DFT (r2SCAN) predicts that V2SiGeO4 [No. 166] (superlattice, 1/1 stacking) has a density of states within about 0.4 eV of the Fermi level of 0.593 states/eV per atom. SCAN gives Zn2VSe4 [No. 82] a density of states within about 0.4 eV of the Fermi level of 0.269 states/eV per atom, a spin polarisation near the Fermi level of 99.45 % and a largest spin moment on one atom of 1.245 μB. DFT-LDA gives CdSe [No. 194] a density of states within about 0.4 eV of the Fermi level of 0.156 states/eV per atom. vdW-DF-C09 gives AgO [No. 12] a density of states within about 0.4 eV of the Fermi level of 0.494 states/eV per atom. optB88-vdW predicts that Cu2Zn2Ge [P-3m1] has a density of states within about 0.4 eV of the Fermi level of 0.242 states/eV per atom. BEEF-vdW gives MnCo3Ga4 [No. 123] a density of states within about 0.4 eV of the Fermi level of 0.554 states/eV per atom, a spin polarisation near the Fermi level of -4.94 % and a largest spin moment on one atom of 2.678 μB. hybrid DFT (HSE06) gives body-centered cubic Au a density of states within about 0.4 eV of the Fermi level of 0.230 states/eV per atom. DFT (PBEsol) predicts that TaNbFe4Pt2 [No. 123] (superlattice, 1/1 stacking) has a density of states within about 0.4 eV of the Fermi level of 0.894 states/eV per atom, a spin polarisation near the Fermi level of -50.25 %, a largest spin moment on one atom of 1.622 μB, a magnetocrystalline anisotropy (positive for an easy axis) of 0.478 meV/atom, a magnetocrystalline anisotropy per volume (positive for an easy axis) of 5.775 MJ/m³ and an orbital moment of the most magnetic element of 0.045 μB. r²SCAN+D3(BJ) gives SrCaAgMg [No. 6] (superlattice, 1/1 stacking) a density of states within about 0.4 eV of the Fermi level of 0.717 states/eV per atom. HSE12 predicts that Co3Pt [No. 123] has a density of states within about 0.4 eV of the Fermi level of 0.394 states/eV per atom, a spin polarisation near the Fermi level of -52.42 % and a largest spin moment on one atom of 2.260 μB. N12 predicts that Ti2SeS [No. 187] (superlattice, 3/3 stacking) has a density of states within about 0.4 eV of the Fermi level of 0.567 states/eV per atom. MS-B86bl predicts that Nb2CoIrNi8 [P-4m2] (1 + 1 superlattice) has a density of states within about 0.4 eV of the Fermi level of 0.759 states/eV per atom, a spin polarisation near the Fermi level of -14.56 % and a largest spin moment on one atom of 1.755 μB. DFT (r2SCAN) predicts that NiAs-type ScTe [No. 194] has a density of states within about 0.4 eV of the Fermi level of 0.755 states/eV per atom. LDA (VWN) predicts that LiCoIrSi [No. 156] (superlattice, 3/3 stacking) has a density of states within about 0.4 eV of the Fermi level of 0.542 states/eV per atom. DFT (r2SCAN) predicts that Zr2PtCo3Si2Ge2 [No. 25] (superlattice, 1/1 stacking) has a density of states within about 0.4 eV of the Fermi level of 0.475 states/eV per atom. DFT (r2SCAN) predicts that Sr2Mg4CuAu [No. 12] (superlattice, 2/2 stacking) has a density of states within about 0.4 eV of the Fermi level of 0.530 states/eV per atom. DFT (PBEsol) gives YCu2Ni2In [No. 44] (superlattice, 1/1 stacking) a density of states within about 0.4 eV of the Fermi level of 0.619 states/eV per atom. DFT (PBEsol) predicts that La2ZrTiGe2 [No. 115] has a density of states within about 0.4 eV of the Fermi level of 1.241 states/eV per atom. DFT (r2SCAN) gives Nb2V2Pt [No. 13] (superlattice, 2/2 stacking) a density of states within about 0.4 eV of the Fermi level of 1.035 states/eV per atom. MS-B86bl predicts that ZnPd3Cu2 [No. 164] has a density of states within about 0.4 eV of the Fermi level of 0.282 states/eV per atom. M11-L predicts that TaMoRh2 [No. 123] (superlattice, 1/1 stacking) has a density of states within about 0.4 eV of the Fermi level of 0.737 states/eV per atom. DFT-LDA gives U2SOTe2 [No. 115] (superlattice, 1/1 stacking) a density of states within about 0.4 eV of the Fermi level of 1.952 states/eV per atom, a spin polarisation near the Fermi level of 88.36 % and a largest spin moment on one atom of 1.813 μB. MS-PBEl predicts that TaNbAl6 [No. 129] (superlattice, 2/2 stacking) has a density of states within about 0.4 eV of the Fermi level of 0.162 states/eV per atom. hybrid DFT (HSE06) gives TiZnMg2 [No. 123] a density of states within about 0.4 eV of the Fermi level of 0.579 states/eV per atom.